Simulation summary

[r2SCAN on r2SCAN+rVV10 geometries] polar o-phase (Pca21) HfO2 (101) film with 8 layers of metal ions and vacuum on both sides, polar axis c, at +3% biaxial strain, with 1 × (OH⁻ added on the positive face and H⁺ added on the negative face) per 39 Å² cell (remark: not checked against measurements; sensitive to the arrangement of H): vacuum level on the side the polarization points toward minus that on the opposite side = 1.76 eV
[PBEsol on r2SCAN+rVV10 geometries] polar o-phase (Pca21) ZrO2 (101) film with 8 layers of metal ions and vacuum on both sides, polar axis c, with 1 NH3 taken up on each face per 37 Å² cell (remark: not checked against measurements; it may have no barrier to the lower form; sensitive to the arrangement of H; only metastable): vacuum level on the side the polarization points toward minus that on the opposite side = -1.16 eV
[r2SCAN+rVV10] polar o-phase (Pca21) Hf0.5Zr0.5O2 (101) film with 8 layers of metal ions and vacuum on both sides, polar axis c, Hf and Zr in alternate planes, with 1 H2O taken up on each face per 37 Å² cell (remark: not checked against measurements; it may have no barrier to the lower form; sensitive to the arrangement of H; only metastable): vacuum level on the side the polarization points toward minus that on the opposite side = -1.90 eV, ionization energy shift with respect to the bare film (referenced to the bulk band edge, average of both faces) = 0.27 eV